First-principles data

| formula | space group | theory | calculated bandgap [eV] |
|---|---|---|---|
| NiRh3Al6 | Amm2 | GGA-PBEsol | 0.0 |
| Ca<sub>2</sub>Pd<sub>3</sub>Al | No. 166 | GGA-PBEsol | 0.0 |